DFT results

formula	space group	system	method	remark	result
MgGeO3	-	(110) thin film, ~8 Å thick, outermost O replaced by Se	DFT-LDA	-	density of states within about 0.2 eV of the Fermi energy 0.100 states/eV per atom
RuWNiCuAl4	Fmm2, No. 42	-	PET-OMat-S (machine-learned potential)	-	Debye temperature from elastic constants 422.6 K
ZnAl3	C2/m, No. 12	(010) surface plane, 4.2 Å thick	DFT-LDA	-	work function 4.40 eV
BaCuBiSe3	P2_1/m, No. 11	-	r2SCAN meta-GGA	-	conduction-band effective mass 0.31 m_0
Mg2Cd3S3Te2	Cm, No. 8	bismuth-on-sulfur substitution (site 2 of 3), 1 out of 9	r2SCAN+rVV10	doubtful: it includes the strain energy of another functional's geometry	energy of substitution 2.90 eV
Na2Tl3Br5	-	(100) thin film, roughly 13 angstroms thick, using the ordered phase's crystallographic axes, outermost thallium atoms replaced by silver	r2SCAN meta-GGA	-	CBM depth below vacuum 3.76 eV
Cu8GaSiGe	Imm2, No. 44	-	MACE-MPA-0 (machine-learned potential)	-	modulus of rigidity (Hill average) 31.02 GPa; VRH Young's modulus 85.44 GPa; highest Γ-point phonon frequency of the simulation cell 316.1 1/cm; ν (Hill average) 0.377; longitudinal acoustic velocity (polycrystalline average) 4.485 km/s; transverse elastic wave velocity in the polycrystal 1.992 km/s
Cs2Lu2Bi2S	I4/mmm, No. 139	neutral cesium vacancy defect, 35-atom supercell, elemental reference states	rev-vdW-DF2	doubtful: it includes the strain energy of another functional's geometry	formation enthalpy 1.79 eV
GeSb2SeTe3	Pm, No. 6	two-dimensional (2D) nanosheet, 1-layer	DFT-LDA	doubtful	ionization energy 5.52 eV
TiMnCoGe	F-43m, No. 216	(110) surface plane, 6.1 Å thick	rev-vdW-DF2	-	maximum atom-resolved spin moment 2.568 Bohr magnetons
Nb2CN	Cmc2_1, No. 36	(110) surface plane, 8.2 Å thick	HSE12s	-	work function 2.82 eV
LaInZnTe3	P2_1/m, No. 11	-	Hartree-Fock	-	mean atomic volume 45.3 Å3/atom